Calculated properties

Al_Hf in the TiN(001)/a-HfO2/TiN(001) stack, interface 1, a-HfO2 side, 3.2 Å from the electrode's outermost atomic plane, N_1O_5-coordinated site, 8.6×10¹³/cm² by LAK (remark: one site in one model; the defect moves or rebonds away from this site; includes a wider rearrangement of the stack; only its sign was checked against measurements) → electron Schottky barrier shift (positive if the effective work function rises) 0.23 eV